According to PBE, NiIrRu₂ [P3m1, trigonal] has a near-Fermi-level density of states (DOS, window half-width ≈ 0.2 eV) of 1.060 states/eV per atom, a direction-averaged Drude plasma frequency of 6.550 eV, a free-carrier plasma energy in the ab plane of 6.806 eV, a Drude ħω_p (c-axis component) of 6.005 eV, a bulk resistivity × MFP, directional mean of 6.092 10⁻¹⁶ Ω m² and a basal-plane ρλ of 5.802 10⁻¹⁶ Ω m².